We ran RPBE on r2SCAN geometries on substitutional boron on an tungsten site in a-W39Si23N38 (mean across local environments, one per site) (remark: not checked against measurements; a learned potential made the glass; some hops differ from the host atom's; only 1 site gave a value; sites were chosen for an easy hop of the host's atom) and found that its E_bind to an adjacent W vacancy (> 0 for attraction) is 0.23 eV and its ΔQ relative to W self-diffusion (ΔEm − Eb, vacancy mechanism, Eb > 0 for attraction) is -0.18 eV. We ran PBEsol on r2SCAN geometries on substitutional gallium on an tungsten site in a-W36Si14N50 (mean across local environments, one per site) (remark: not checked against measurements; a learned potential made the glass; only 1 site gave a value; sites were chosen for an easy hop of the host's atom) and found that its E_bind to an adjacent W vacancy (> 0 for attraction) is 0.89 eV. When Sb on W's site in amorphous W64B20N16 (mean over sites) is calculated with r2SCAN meta-GGA (remark: not checked against measurements; a learned potential made the glass; some hops don't start from their lowest state; some hops differ from the host atom's; only 2 sites gave a value; sites were chosen for an easy hop of the host's atom), the E_bind to an adjacent W vacancy (> 0 for attraction) is 0.95 eV. When Be on W's site in amorphous W39Si23N38 (mean over sites) is calculated with RPBE on r2SCAN geometries (remark: not checked against measurements; a learned potential made the glass; some hops differ from the host atom's; only 2 sites gave a value; sites were chosen for an easy hop of the host's atom), the E_bind to an adjacent W vacancy (> 0 for attraction) is 0.00 eV and the ΔQ relative to W self-diffusion (ΔEm − Eb, vacancy mechanism, Eb > 0 for attraction) is -1.16 eV. We ran r2SCAN meta-GGA on Ge on W's site in amorphous W2C (mean over sites) (remark: not checked against measurements; a learned potential made the glass; some hops differ from the host atom's; only 2 sites gave a value; sites were chosen for an easy hop of the host's atom) and found that its E_bind to an adjacent W vacancy (> 0 for attraction) is -0.67 eV and its ΔQ relative to W self-diffusion (ΔEm − Eb, vacancy mechanism, Eb > 0 for attraction) is 0.09 eV.